Calculated properties

Formula & Space group & Case & Theory & Remark & Density of states N(E) averaged over approximately E$_F$ ± 0.4 eV [states/eV per atom] \\
\hline
beta-Ti$_3$Au & - & - & rSCAN & - & 1.006 \\
Sc4AuCuAgCd & R-3m & 2 + 2 superlattice & HSE12s & - & 0.550 \\
Hf$_4$MnFe$_3$ & P4/mmm & - & BLYP & doubtful: the average over energy may be far from the value at the Fermi level itself, and can even change the other way & 0.645 \\
Ta$_2$Mo$_3$W$_3$ & Pmmm & 1/1 superlattice & OFR2 & - & 0.439 \\
Mo & P6/mmm & - & vdW-DF3-opt1 & - & 1.169 \\
Cu$_{10}$AlIn & P$\bar{6}$2m & 2/2 superlattice & r²SCAN & - & 0.273 \\
ZrPtSi$_2$ & Cmcm & - & GGA-PBEsol & - & 0.249 \\
Ge$_2$BiAsSe$_2$ & Cm & 1/1 superlattice & r²SCAN & - & 0.086 \\